Within hybrid DFT (HSE06), As on the Ga site in zincblende GaAs (space group No. 216) (lowest-energy structure taken separately for each charge) is found to have a CTL (+2/+1) referenced to the valence band edge, cell volume changed hydrostatically by -1.5% of 0.479 eV, a CTL (+2/+1) referenced to the valence band edge, cell volume changed hydrostatically by +1.5% of 0.457 eV, an ε(+2/+1) − E_VBM at -2% biaxial (001) strain of 0.397 eV, an ε(+2/+1) − E_VBM at +2% biaxial (001) strain of 0.309 eV, a CTL (+2/+1) referenced to the valence band edge at -1% strain, uniaxial loading along [110] of 0.409 eV and a CTL (+2/+1) referenced to the valence band edge at +1% strain, uniaxial loading along [110] of 0.425 eV. Within hybrid DFT (HSE06), Rh incorporated on the Hf sublattice in ordered Hf0.5Zr0.5O2 (space group No. 7) (ordered alloy, ground-state structure in each charge state) (remark: the supercell may bias an open shell's anisotropy; not checked against measurements) is found to have a CTL (0/-1) referenced to the valence band edge, cell volume changed hydrostatically by -1.5% of 1.951 eV, a CTL (0/-1) referenced to the valence band edge, cell volume changed hydrostatically by +1.5% of 1.885 eV, an ε(0/-1) − E_VBM at -2% biaxial (001) strain of 1.924 eV, an ε(0/-1) − E_VBM at +2% biaxial (001) strain of 1.912 eV, a CTL (0/-1) referenced to the valence band edge at -1% strain, uniaxial loading along [100] of 1.887 eV and a CTL (0/-1) referenced to the valence band edge at +1% strain, uniaxial loading along [100] of 1.944 eV. B on Ga's site next to Li on Ga's site in wurtzite GaN (space group P63mc) (in its lowest form at each charge) was studied in hybrid DFT (HSE06) (remark: not checked against measurements), where its CTL (-1/-2) referenced to the valence band edge, cell volume changed hydrostatically by -1.5% equals 1.396 eV, its CTL (-1/-2) referenced to the valence band edge, cell volume changed hydrostatically by +1.5% equals 1.434 eV, its ε(-1/-2) − E_VBM at -2% biaxial (001) strain equals 1.324 eV, its ε(-1/-2) − E_VBM at +2% biaxial (001) strain equals 1.367 eV, its Fermi level above E_V at which the stable charge state changes between -1 and -2, for the lowest-energy defect orientation at -1% strain under uniaxial stress along [100] equals 1.365 eV and its Fermi level above E_V at which the stable charge state changes between -1 and -2, for the lowest-energy defect orientation at +1% strain under uniaxial stress along [100] equals 1.396 eV. The Ga vacancy paired with a H interstitial in 3C-GaP (lowest-energy structure taken separately for each charge) was studied in hybrid DFT (HSE06) (remark: not checked against measurements), where its CTL (0/-1) referenced to the valence band edge, cell volume changed hydrostatically by -1.5% equals 0.468 eV, its CTL (0/-1) referenced to the valence band edge, cell volume changed hydrostatically by +1.5% equals 0.499 eV, its (0/-1) transition level above the valence band maximum under +2% biaxial (001) in-plane strain, for the lowest-energy orientation equals 0.364 eV, its Fermi level above E_V at which the stable charge state changes between 0 and -1, for the lowest-energy defect orientation at -1% strain under uniaxial stress along [110] equals 0.415 eV and its Fermi level above E_V at which the stable charge state changes between 0 and -1, for the lowest-energy defect orientation at +1% strain under uniaxial stress along [110] equals 0.448 eV. Sb incorporated on the Hf sublattice in hafnon (HfSiO4) (lowest-energy structure taken separately for each charge) was studied in hybrid DFT (HSE06) (remark: not checked against measurements), where its CTL (+1/-1) referenced to the valence band edge, cell volume changed hydrostatically by -1.5% equals 3.378 eV, its CTL (+1/-1) referenced to the valence band edge, cell volume changed hydrostatically by +1.5% equals 3.031 eV, its ε(+1/-1) − E_VBM at -2% biaxial (001) strain equals 3.562 eV, its ε(+1/-1) − E_VBM at +2% biaxial (001) strain equals 2.878 eV, its CTL (+1/-1) referenced to the valence band edge at -1% strain, uniaxial loading along [100] equals 3.285 eV and its CTL (+1/-1) referenced to the valence band edge at +1% strain, uniaxial loading along [100] equals 3.123 eV. Within hybrid DFT (HSE06), F on O's site next to a vacancy of O in monoclinic HfO2 (space group P21/c) (in its lowest form at each charge) (remark: the supercell may bias an open shell's anisotropy; its two charges lie on unlike sites or axes; not checked against measurements) is found to have a CTL (+1/0) referenced to the valence band edge, cell volume changed hydrostatically by -1.5% of 5.032 eV, a CTL (+1/0) referenced to the valence band edge, cell volume changed hydrostatically by +1.5% of 5.010 eV, an ε(+1/0) − E_VBM at -2% biaxial (001) strain of 5.125 eV, an ε(+1/0) − E_VBM at +2% biaxial (001) strain of 4.943 eV, a CTL (+1/0) referenced to the valence band edge at -1% strain, uniaxial loading along [100] of 5.043 eV and a CTL (+1/0) referenced to the valence band edge at +1% strain, uniaxial loading along [100] of 4.977 eV. Within hybrid DFT (HSE06), Tc incorporated on the In sublattice in bixbyite In2O3 (lowest-energy structure taken separately for each charge) (remark: the supercell may bias an open shell's anisotropy; not checked against measurements) is found to have a CTL (+3/+2) referenced to the valence band edge, cell volume changed hydrostatically by -1.5% of 0.692 eV, a CTL (+3/+2) referenced to the valence band edge, cell volume changed hydrostatically by +1.5% of 0.856 eV, a (+3/+2) transition level above the valence band maximum under -2% biaxial (001) in-plane strain, for the lowest-energy orientation of 0.653 eV, a (+3/+2) transition level above the valence band maximum under +2% biaxial (001) in-plane strain, for the lowest-energy orientation of 0.901 eV, a Fermi level above E_V at which the stable charge state changes between +3 and +2, for the lowest-energy defect orientation at -1% strain under uniaxial stress along [110] of 0.752 eV and a Fermi level above E_V at which the stable charge state changes between +3 and +2, for the lowest-energy defect orientation at +1% strain under uniaxial stress along [110] of 0.803 eV. Al on Y's site in cubic Y2O3 (space group Ia-3) (in its lowest form at each charge) was studied in hybrid DFT (HSE06) (remark: the supercell may bias an open shell's anisotropy; unreliable, as a carrier is only weakly bound; not checked against measurements), where its CTL (0/-1) referenced to the valence band edge, cell volume changed hydrostatically by -1.5% equals 5.380 eV, its CTL (0/-1) referenced to the valence band edge, cell volume changed hydrostatically by +1.5% equals 5.288 eV, its (0/-1) transition level above the valence band maximum under -2% biaxial (001) in-plane strain, for the lowest-energy orientation equals 5.380 eV, its (0/-1) transition level above the valence band maximum under +2% biaxial (001) in-plane strain, for the lowest-energy orientation equals 5.248 eV, its Fermi level above E_V at which the stable charge state changes between 0 and -1, for the lowest-energy defect orientation at -1% strain under uniaxial stress along [110] equals 5.335 eV and its Fermi level above E_V at which the stable charge state changes between 0 and -1, for the lowest-energy defect orientation at +1% strain under uniaxial stress along [110] equals 5.316 eV. F incorporated on the O sublattice paired with N incorporated on the O sublattice in rocksalt MgO (lowest-energy structure taken separately for each charge) was studied in hybrid DFT (HSE06) (remark: the supercell may bias an open shell's anisotropy; not checked against measurements), where its CTL (+1/0) referenced to the valence band edge, cell volume changed hydrostatically by -1.5% equals 1.993 eV, its CTL (+1/0) referenced to the valence band edge, cell volume changed hydrostatically by +1.5% equals 1.984 eV, its (+1/0) transition level above the valence band maximum under -2% biaxial (001) in-plane strain, for the lowest-energy orientation equals 1.952 eV, its (+1/0) transition level above the valence band maximum under +2% biaxial (001) in-plane strain, for the lowest-energy orientation equals 1.957 eV, its Fermi level above E_V at which the stable charge state changes between +1 and 0, for the lowest-energy defect orientation at -1% strain under uniaxial stress along [110] equals 1.980 eV and its Fermi level above E_V at which the stable charge state changes between +1 and 0, for the lowest-energy defect orientation at +1% strain under uniaxial stress along [110] equals 1.968 eV. A native Si interstitial in Si-I (lowest-energy structure taken separately for each charge) was studied in hybrid DFT (HSE06), where its CTL (0/-1) referenced to the valence band edge, cell volume changed hydrostatically by -1.5% equals 1.057 eV, its CTL (0/-1) referenced to the valence band edge, cell volume changed hydrostatically by +1.5% equals 1.088 eV and its Fermi level above E_V at which the stable charge state changes between 0 and -1, for the lowest-energy defect orientation at -1% strain under uniaxial stress along [110] equals 0.967 eV. Within hybrid DFT (HSE06), Cu incorporated on the Si sublattice in 3C-SiC (lowest-energy structure taken separately for each charge) (remark: the spin is unsure; not checked against measurements) is found to have a CTL (0/-1) referenced to the valence band edge, cell volume changed hydrostatically by -1.5% of 1.388 eV, a CTL (0/-1) referenced to the valence band edge, cell volume changed hydrostatically by +1.5% of 1.367 eV, a (0/-1) transition level above the valence band maximum under -2% biaxial (001) in-plane strain, for the lowest-energy orientation of 1.168 eV, a (0/-1) transition level above the valence band maximum under +2% biaxial (001) in-plane strain, for the lowest-energy orientation of 1.136 eV and a Fermi level above E_V at which the stable charge state changes between 0 and -1, for the lowest-energy defect orientation at -1% strain under uniaxial stress along [110] of 1.283 eV. Within hybrid DFT (HSE06), Mo incorporated on the Al sublattice in wurtzite AlN (lowest-energy structure taken separately for each charge) (remark: the spin is unsure; not checked against measurements) is found to have a CTL (0/-1) referenced to the valence band edge, cell volume changed hydrostatically by -1.5% of 4.416 eV, a CTL (0/-1) referenced to the valence band edge, cell volume changed hydrostatically by +1.5% of 4.265 eV, an ε(0/-1) − E_VBM at -2% biaxial (001) strain of 4.532 eV, an ε(0/-1) − E_VBM at +2% biaxial (001) strain of 4.015 eV, a Fermi level above E_V at which the stable charge state changes between 0 and -1, for the lowest-energy defect orientation at -1% strain under uniaxial stress along [100] of 4.393 eV and a Fermi level above E_V at which the stable charge state changes between 0 and -1, for the lowest-energy defect orientation at +1% strain under uniaxial stress along [100] of 4.289 eV. Within hybrid DFT (HSE06), a Pt interstitial in beta-Si3N4 (space group No. 176) (lowest-energy structure taken separately for each charge) (remark: not checked against measurements) is found to have a CTL (0/-2) referenced to the valence band edge, cell volume changed hydrostatically by -1.5% of 4.148 eV, a CTL (0/-2) referenced to the valence band edge, cell volume changed hydrostatically by +1.5% of 4.134 eV, an ε(0/-2) − E_VBM at -2% biaxial (001) strain of 4.085 eV, an ε(0/-2) − E_VBM at +2% biaxial (001) strain of 4.169 eV, a Fermi level above E_V at which the stable charge state changes between 0 and -2, for the lowest-energy defect orientation at -1% strain under uniaxial stress along [100] of 4.124 eV and a Fermi level above E_V at which the stable charge state changes between 0 and -2, for the lowest-energy defect orientation at +1% strain under uniaxial stress along [100] of 4.139 eV. Within hybrid DFT (HSE06), an oxygen–scandium divacancy in C-type Sc2O3 (lowest-energy structure taken separately for each charge) (remark: the supercell may bias an open shell's anisotropy; its two charges lie on unlike sites or axes; not checked against measurements) is found to have a CTL (-1/-2) referenced to the valence band edge, cell volume changed hydrostatically by -1.5% of 4.678 eV, a CTL (-1/-2) referenced to the valence band edge, cell volume changed hydrostatically by +1.5% of 4.633 eV, a (-1/-2) transition level above the valence band maximum under -2% biaxial (001) in-plane strain, for the lowest-energy orientation of 4.603 eV, a (-1/-2) transition level above the valence band maximum under +2% biaxial (001) in-plane strain, for the lowest-energy orientation of 4.536 eV, a Fermi level above E_V at which the stable charge state changes between -1 and -2, for the lowest-energy defect orientation at -1% strain under uniaxial stress along [110] of 4.665 eV and a Fermi level above E_V at which the stable charge state changes between -1 and -2, for the lowest-energy defect orientation at +1% strain under uniaxial stress along [110] of 4.644 eV. A native C interstitial paired with a H interstitial in cubic diamond (C) (lowest-energy structure taken separately for each charge) was studied in hybrid DFT (HSE06), where its CTL (0/-1) referenced to the valence band edge, cell volume changed hydrostatically by -1.5% equals 4.248 eV, its CTL (0/-1) referenced to the valence band edge, cell volume changed hydrostatically by +1.5% equals 4.225 eV, its (0/-1) transition level above the valence band maximum under -2% biaxial (001) in-plane strain, for the lowest-energy orientation equals 3.994 eV, its (0/-1) transition level above the valence band maximum under +2% biaxial (001) in-plane strain, for the lowest-energy orientation equals 3.897 eV, its Fermi level above E_V at which the stable charge state changes between 0 and -1, for the lowest-energy defect orientation at -1% strain under uniaxial stress along [110] equals 4.147 eV and its Fermi level above E_V at which the stable charge state changes between 0 and -1, for the lowest-energy defect orientation at +1% strain under uniaxial stress along [110] equals 4.151 eV. Within hybrid DFT (HSE06), a F interstitial paired with a H interstitial in monoclinic ZrO2 (space group No. 14) (lowest-energy structure taken separately for each charge) (remark: the supercell may bias an open shell's anisotropy; not checked against measurements) is found to have a CTL (+1/0) referenced to the valence band edge, cell volume changed hydrostatically by -1.5% of 1.028 eV, a CTL (+1/0) referenced to the valence band edge, cell volume changed hydrostatically by +1.5% of 0.944 eV, an ε(+1/0) − E_VBM at -2% biaxial (001) strain of 0.899 eV, an ε(+1/0) − E_VBM at +2% biaxial (001) strain of 1.067 eV, a CTL (+1/0) referenced to the valence band edge at -1% strain, uniaxial loading along [100] of 0.987 eV and a CTL (+1/0) referenced to the valence band edge at +1% strain, uniaxial loading along [100] of 0.955 eV. Within hybrid DFT (HSE06), O on Ge's site in diamond-cubic Ge (space group Fd-3m) (in its lowest form at each charge) is found to have a CTL (-1/-2) referenced to the valence band edge, cell volume changed hydrostatically by -1.5% of 0.609 eV, a CTL (-1/-2) referenced to the valence band edge, cell volume changed hydrostatically by +1.5% of 0.569 eV, a (-1/-2) transition level above the valence band maximum under -2% biaxial (001) in-plane strain, for the lowest-energy orientation of 0.605 eV, a (-1/-2) transition level above the valence band maximum under +2% biaxial (001) in-plane strain, for the lowest-energy orientation of 0.395 eV, a Fermi level above E_V at which the stable charge state changes between -1 and -2, for the lowest-energy defect orientation at -1% strain under uniaxial stress along [110] of 0.508 eV and a Fermi level above E_V at which the stable charge state changes between -1 and -2, for the lowest-energy defect orientation at +1% strain under uniaxial stress along [110] of 0.546 eV. Co incorporated on the Si sublattice in zincblende Si0.5Ge0.5 (space group No. 216) (ordered alloy, ground-state structure in each charge state) was studied in hybrid DFT (HSE06) (remark: not checked against measurements), where its CTL (-1/-2) referenced to the valence band edge, cell volume changed hydrostatically by -1.5% equals 0.607 eV, its CTL (-1/-2) referenced to the valence band edge, cell volume changed hydrostatically by +1.5% equals 0.583 eV, its (-1/-2) transition level above the valence band maximum under -2% biaxial (001) in-plane strain, for the lowest-energy orientation equals 0.619 eV, its (-1/-2) transition level above the valence band maximum under +2% biaxial (001) in-plane strain, for the lowest-energy orientation equals 0.533 eV, its Fermi level above E_V at which the stable charge state changes between -1 and -2, for the lowest-energy defect orientation at -1% strain under uniaxial stress along [110] equals 0.596 eV and its Fermi level above E_V at which the stable charge state changes between -1 and -2, for the lowest-energy defect orientation at +1% strain under uniaxial stress along [110] equals 0.581 eV. Within hybrid DFT (HSE06), a Pt interstitial in α-Al2O3 (lowest-energy structure taken separately for each charge) (remark: the supercell may bias an open shell's anisotropy; not checked against measurements) is found to have a CTL (+2/+1) referenced to the valence band edge, cell volume changed hydrostatically by -1.5% of 3.830 eV, a CTL (+2/+1) referenced to the valence band edge, cell volume changed hydrostatically by +1.5% of 3.811 eV, an ε(+2/+1) − E_VBM at -2% biaxial (001) strain of 3.863 eV, an ε(+2/+1) − E_VBM at +2% biaxial (001) strain of 3.531 eV, a Fermi level above E_V at which the stable charge state changes between +2 and +1, for the lowest-energy defect orientation at -1% strain under uniaxial stress along [100] of 3.856 eV and a Fermi level above E_V at which the stable charge state changes between +2 and +1, for the lowest-energy defect orientation at +1% strain under uniaxial stress along [100] of 3.817 eV. Hf incorporated on the In sublattice paired with Li incorporated on the Zn sublattice in InGaZnO4 (space group No. 10) (ordered cations, ground-state configuration in each charge state) was studied in hybrid DFT (HSE06) (remark: the supercell may bias an open shell's anisotropy; not checked against measurements), where its CTL (+1/0) referenced to the valence band edge, cell volume changed hydrostatically by -1.5% equals 0.224 eV, its CTL (+1/0) referenced to the valence band edge, cell volume changed hydrostatically by +1.5% equals 0.318 eV, its ε(+1/0) − E_VBM at -2% biaxial (001) strain equals 0.301 eV, its ε(+1/0) − E_VBM at +2% biaxial (001) strain equals 0.222 eV, its CTL (+1/0) referenced to the valence band edge at -1% strain, uniaxial loading along [100] equals 0.276 eV and its CTL (+1/0) referenced to the valence band edge at +1% strain, uniaxial loading along [100] equals 0.266 eV. Within hybrid DFT (HSE06), N incorporated on the O sublattice paired with a Cu interstitial in quartz (SiO2) (space group No. 154) (lowest-energy structure taken separately for each charge) (remark: the supercell may bias an open shell's anisotropy; not checked against measurements) is found to have a CTL (+2/+1) referenced to the valence band edge, cell volume changed hydrostatically by -1.5% of 0.687 eV, a CTL (+2/+1) referenced to the valence band edge, cell volume changed hydrostatically by +1.5% of 0.640 eV, an ε(+2/+1) − E_VBM at -2% biaxial (001) strain of 0.734 eV, an ε(+2/+1) − E_VBM at +2% biaxial (001) strain of 0.569 eV, a Fermi level above E_V at which the stable charge state changes between +2 and +1, for the lowest-energy defect orientation at -1% strain under uniaxial stress along [100] of 0.694 eV and a Fermi level above E_V at which the stable charge state changes between +2 and +1, for the lowest-energy defect orientation at +1% strain under uniaxial stress along [100] of 0.643 eV. Within hybrid DFT (HSE06), C incorporated on the B sublattice paired with the B vacancy in BN (space group No. 216) (lowest-energy structure taken separately for each charge) (remark: not checked against measurements) is found to have a CTL (0/-1) referenced to the valence band edge, cell volume changed hydrostatically by -1.5% of 2.311 eV, a CTL (0/-1) referenced to the valence band edge, cell volume changed hydrostatically by +1.5% of 2.266 eV, a (0/-1) transition level above the valence band maximum under -2% biaxial (001) in-plane strain, for the lowest-energy orientation of 2.204 eV, a (0/-1) transition level above the valence band maximum under +2% biaxial (001) in-plane strain, for the lowest-energy orientation of 2.029 eV, a Fermi level above E_V at which the stable charge state changes between 0 and -1, for the lowest-energy defect orientation at -1% strain under uniaxial stress along [110] of 2.231 eV and a Fermi level above E_V at which the stable charge state changes between 0 and -1, for the lowest-energy defect orientation at +1% strain under uniaxial stress along [110] of 2.256 eV. A N interstitial in zincite (ZnO) (lowest-energy structure taken separately for each charge) was studied in hybrid DFT (HSE06) (remark: not checked against measurements), where its CTL (+1/0) referenced to the valence band edge, cell volume changed hydrostatically by -1.5% equals 1.975 eV, its CTL (+1/0) referenced to the valence band edge, cell volume changed hydrostatically by +1.5% equals 2.057 eV, its ε(+1/0) − E_VBM at -2% biaxial (001) strain equals 1.959 eV, its ε(+1/0) − E_VBM at +2% biaxial (001) strain equals 2.086 eV, its Fermi level above E_V at which the stable charge state changes between +1 and 0, for the lowest-energy defect orientation at -1% strain under uniaxial stress along [100] equals 1.985 eV and its Fermi level above E_V at which the stable charge state changes between +1 and 0, for the lowest-energy defect orientation at +1% strain under uniaxial stress along [100] equals 2.006 eV. Within hybrid DFT (HSE06), an oxygen–silicon divacancy in ZrSiO4 (space group No. 141) (lowest-energy structure taken separately for each charge) (remark: the supercell may bias an open shell's anisotropy; not checked against measurements) is found to have a CTL (-2/-3) referenced to the valence band edge, cell volume changed hydrostatically by -1.5% of 5.856 eV, a CTL (-2/-3) referenced to the valence band edge, cell volume changed hydrostatically by +1.5% of 5.745 eV, an ε(-2/-3) − E_VBM at -2% biaxial (001) strain of 5.803 eV, an ε(-2/-3) − E_VBM at +2% biaxial (001) strain of 5.806 eV, a Fermi level above E_V at which the stable charge state changes between -2 and -3, for the lowest-energy defect orientation at -1% strain under uniaxial stress along [100] of 5.835 eV and a Fermi level above E_V at which the stable charge state changes between -2 and -3, for the lowest-energy defect orientation at +1% strain under uniaxial stress along [100] of 5.836 eV. Within hybrid DFT (HSE06), Ru incorporated on the Sn sublattice in rutile SnO2 (space group No. 136) (lowest-energy structure taken separately for each charge) (remark: the supercell may bias an open shell's anisotropy; not checked against measurements) is found to have a CTL (+1/0) referenced to the valence band edge, cell volume changed hydrostatically by -1.5% of 1.388 eV, a CTL (+1/0) referenced to the valence band edge, cell volume changed hydrostatically by +1.5% of 1.361 eV, an ε(+1/0) − E_VBM at -2% biaxial (001) strain of 1.364 eV, an ε(+1/0) − E_VBM at +2% biaxial (001) strain of 1.416 eV, a CTL (+1/0) referenced to the valence band edge at -1% strain, uniaxial loading along [100] of 1.374 eV and a CTL (+1/0) referenced to the valence band edge at +1% strain, uniaxial loading along [100] of 1.378 eV. Within hybrid DFT (HSE06), the P vacancy in zincblende InP (lowest-energy structure taken separately for each charge) is found to have a CTL (+3/+1) referenced to the valence band edge, cell volume changed hydrostatically by -1.5% of 0.138 eV, a CTL (+3/+1) referenced to the valence band edge, cell volume changed hydrostatically by +1.5% of 0.374 eV, a (+3/+1) transition level above the valence band maximum under -2% biaxial (001) in-plane strain, for the lowest-energy orientation of 0.009 eV, a (+3/+1) transition level above the valence band maximum under +2% biaxial (001) in-plane strain, for the lowest-energy orientation of 0.263 eV, a Fermi level above E_V at which the stable charge state changes between +3 and +1, for the lowest-energy defect orientation at -1% strain under uniaxial stress along [110] of 0.146 eV and a Fermi level above E_V at which the stable charge state changes between +3 and +1, for the lowest-energy defect orientation at +1% strain under uniaxial stress along [110] of 0.253 eV. A N interstitial in β-Ga2O3 (space group No. 12) (lowest-energy structure taken separately for each charge) was studied in hybrid DFT (HSE06) (remark: the supercell may bias an open shell's anisotropy; not checked against measurements), where its CTL (0/-1) referenced to the valence band edge, cell volume changed hydrostatically by -1.5% equals 2.709 eV, its CTL (0/-1) referenced to the valence band edge, cell volume changed hydrostatically by +1.5% equals 2.767 eV, its ε(0/-1) − E_VBM at -2% biaxial (001) strain equals 2.574 eV, its ε(0/-1) − E_VBM at +2% biaxial (001) strain equals 2.829 eV, its CTL (0/-1) referenced to the valence band edge at -1% strain, uniaxial loading along [100] equals 2.717 eV and its CTL (0/-1) referenced to the valence band edge at +1% strain, uniaxial loading along [100] equals 2.761 eV. A H interstitial in zincblende AlAs (space group No. 216) (lowest-energy structure taken separately for each charge) was studied in hybrid DFT (HSE06) (remark: not checked against measurements), where its CTL (+1/-1) referenced to the valence band edge, cell volume changed hydrostatically by -1.5% equals 1.003 eV, its CTL (+1/-1) referenced to the valence band edge, cell volume changed hydrostatically by +1.5% equals 1.078 eV, its (+1/-1) transition level above the valence band maximum under +2% biaxial (001) in-plane strain, for the lowest-energy orientation equals 0.966 eV, its Fermi level above E_V at which the stable charge state changes between +1 and -1, for the lowest-energy defect orientation at -1% strain under uniaxial stress along [110] equals 0.959 eV and its Fermi level above E_V at which the stable charge state changes between +1 and -1, for the lowest-energy defect orientation at +1% strain under uniaxial stress along [110] equals 1.023 eV. Mn incorporated on the La sublattice in hexagonal La2O3 (lowest-energy structure taken separately for each charge) was studied in hybrid DFT (HSE06) (remark: the supercell may bias an open shell's anisotropy; not checked against measurements), where its CTL (0/-1) referenced to the valence band edge, cell volume changed hydrostatically by -1.5% equals 2.305 eV, its CTL (0/-1) referenced to the valence band edge, cell volume changed hydrostatically by +1.5% equals 2.251 eV, its ε(0/-1) − E_VBM at -2% biaxial (001) strain equals 2.078 eV, its ε(0/-1) − E_VBM at +2% biaxial (001) strain equals 2.411 eV, its Fermi level above E_V at which the stable charge state changes between 0 and -1, for the lowest-energy defect orientation at -1% strain under uniaxial stress along [100] equals 2.249 eV and its Fermi level above E_V at which the stable charge state changes between 0 and -1, for the lowest-energy defect orientation at +1% strain under uniaxial stress along [100] equals 2.317 eV. Within hybrid DFT (HSE06), interstitial H in zinc-blende CdTe (space group F-43m) (in its lowest form at each charge) (remark: not checked against measurements) is found to have a CTL (+1/-1) referenced to the valence band edge, cell volume changed hydrostatically by -1.5% of 1.307 eV, a CTL (+1/-1) referenced to the valence band edge, cell volume changed hydrostatically by +1.5% of 1.389 eV, a (+1/-1) transition level above the valence band maximum under -2% biaxial (001) in-plane strain, for the lowest-energy orientation of 1.256 eV, a (+1/-1) transition level above the valence band maximum under +2% biaxial (001) in-plane strain, for the lowest-energy orientation of 1.299 eV, a Fermi level above E_V at which the stable charge state changes between +1 and -1, for the lowest-energy defect orientation at -1% strain under uniaxial stress along [110] of 1.294 eV and a Fermi level above E_V at which the stable charge state changes between +1 and -1, for the lowest-energy defect orientation at +1% strain under uniaxial stress along [110] of 1.334 eV.